DFT results

| Crystal | System | Method | Remark | Energy of the initial state relative to the neutral passivated site alone and a hole at the valence edge of InP [eV] |
|---|---|---|---|---|
| dangling bond on an In atom bonded to two P and one O, close to the interface of In-terminated InP(001) with HfO2 | 0.9 Å into the InP from interface 2, the lower cation-terminated (001) face of InP against HfO2, total charge +1, reaction: In-H → bare In + H in a nearby bond | HISS | one path at one site in one model; an end point may not be fully relaxed; the path dips below its start; not checked against measurements | -0.07 |